Simulation summary

KGeBi (P63mc) by PET-OMat-S (machine-learned potential) -> frequency of the lowest Γ-point optical mode (negative values denote imaginary frequencies) 27.34 cm^-1
LiZrPd$_{2}$ (P6$_{3}$/mmc) by PET-OMAD-S (machine-learned potential) -> frequency of the lowest Γ-point optical mode (negative values denote imaginary frequencies) 81.17 cm^-1
CuFePb (P4/nmm) by DFT (PBEsol) -> frequency of the lowest Γ-point optical mode (negative values denote imaginary frequencies) 65.23 cm^-1
InB$_{6}$As$_{7}$ (R3) by GFN1-xTB (tight binding) -> frequency of the lowest Γ-point optical mode (negative values denote imaginary frequencies) 93.05 cm^-1
Mg$_{3}$Hg$_{2}$Te$_{5}$ (I-4m2) by PET-MAD-S 1.6 (machine-learned potential) -> frequency of the lowest Γ-point optical mode (negative values denote imaginary frequencies) 19.71 cm^-1
carbon dioxide (CO$_{2}$) (Pbcn), under 8 GPa by SevenNet-0+D3(BJ) (machine-learned potential) -> frequency of the lowest Γ-point optical mode (negative values denote imaginary frequencies) -46.12 cm^-1
Ag$_{4}$SnTe$_{4}$ (I-42m) by PET-OMat-S (machine-learned potential) -> frequency of the lowest Γ-point optical mode (negative values denote imaginary frequencies) 27.95 cm^-1
LaNiGaSi (Cmcm) by HSE06 hybrid DFT -> frequency of the lowest Γ-point optical mode (negative values denote imaginary frequencies) 85.28 cm^-1
V$_{2}$Al (I4/mmm) by HSE06 hybrid DFT -> frequency of the lowest Γ-point optical mode (negative values denote imaginary frequencies) 284.2 cm^-1
TlAgCdS2 (P2/c) by PET-OMAD-S (machine-learned potential) -> frequency of the lowest Γ-point optical mode (negative values denote imaginary frequencies) 18.64 cm^-1
RbAg$_{3}$Cl$_{6}$ (Cmmm) by PET-MAD-S 1.6 (machine-learned potential) -> frequency of the lowest Γ-point optical mode (negative values denote imaginary frequencies) -70.51 cm^-1
Nb$_{3}$Al$_{2}$ (P4/mbm) by DFT (PBEsol) -> frequency of the lowest Γ-point optical mode (negative values denote imaginary frequencies) 101.9 cm^-1
CdH12TeO9 (R3) by r2SCAN meta-GGA -> frequency of the lowest Γ-point optical mode (negative values denote imaginary frequencies) 55.67 cm^-1
TaWNiAl (F-43m) by DFT (PBEsol) -> frequency of the lowest Γ-point optical mode (negative values denote imaginary frequencies) 157.2 cm^-1
Zr$_{2}$Pt$_{3}$ (Cmcm) by PET-MAD-S 1.6 (machine-learned potential) -> frequency of the lowest Γ-point optical mode (negative values denote imaginary frequencies) 49.22 cm^-1
ScAuTe$_{2}$ (R-3m) by DFT (PBEsol) -> frequency of the lowest Γ-point optical mode (negative values denote imaginary frequencies) 47.00 cm^-1
GdNiO2 (P4/mmm) by MACE-MPA-0 (machine-learned potential) -> frequency of the lowest Γ-point optical mode (negative values denote imaginary frequencies) 56.91 cm^-1
TaCoNiTi (F-43m) by DFT (PBEsol) -> frequency of the lowest Γ-point optical mode (negative values denote imaginary frequencies) 74.08 cm^-1
Sc4TeS2 (Cmcm) by SevenNet-0 (machine-learned potential) -> frequency of the lowest Γ-point optical mode (negative values denote imaginary frequencies) -98.06 cm^-1
SrBi$_{2}$HfO$_{6}$ (R3) by MACE-MPA-0+D3(BJ) (machine-learned potential) -> frequency of the lowest Γ-point optical mode (negative values denote imaginary frequencies) 75.95 cm^-1
Ta$_{7}$TiAu$_{4}$ (I4mm) by PET-OMat-S (machine-learned potential) -> frequency of the lowest Γ-point optical mode (negative values denote imaginary frequencies) 50.96 cm^-1
HSbS$_{2}$ (C2/m) by PET-OMat-S+D3(BJ) (machine-learned potential) -> frequency of the lowest Γ-point optical mode (negative values denote imaginary frequencies) 41.37 cm^-1
Cd$_{2}$GePbP$_{4}$ (I-4) by SevenNet-0 (machine-learned potential) -> frequency of the lowest Γ-point optical mode (negative values denote imaginary frequencies) 48.50 cm^-1
Fe$_{3}$RhNi$_{8}$ (C2/m) by MACE-MPA-0 (machine-learned potential) -> frequency of the lowest Γ-point optical mode (negative values denote imaginary frequencies) 115.4 cm^-1